Q: What does r²SCAN give for MgZnO₂:Nb (Pmc2₁, No. 26) with Nb substituting for 3.12% of the Zn (6.6×10²⁰ cm⁻³) (ordered alloy, periodic array of neutral dopants, at the undoped r2SCAN lattice, no spin-orbit coupling) (remark: not checked against measurements)?
A: The average position of the lowest majority-spin Nb d state in the conduction band above E_VBM is 3.00 eV, the E_min(Nb d, majority spin, CB) − E_VBM is 2.99 eV, the top of the lowest niobium d level, majority spin, in the conduction band, above the valence band edge is 3.03 eV, the occupancy of the lowest majority-spin Nb d resonance in the conduction band is 100 % and the share on Nb of the lowest majority-spin Nb d level in the conduction band is 79 %.

Q: What does r²SCAN give for rutile-phase GeO₂ (space group P42/mnm) with 2.08% of the Ge atoms replaced by Nb (7.5×10²⁰ cm⁻³) (periodic array of neutral dopants, at the undoped r2SCAN lattice, no spin-orbit coupling) (remark: not checked against measurements)?
A: The average position of the lowest majority-spin Nb d state in the conduction band above E_VBM is 3.84 eV, the E_min(Nb d, majority spin, CB) − E_VBM is 3.82 eV, the top of the lowest niobium d level, majority spin, in the conduction band, above the valence band edge is 3.85 eV, the occupancy of the lowest majority-spin Nb d resonance in the conduction band is 0.0 % and the share on Nb of the lowest majority-spin Nb d level in the conduction band is 64 %.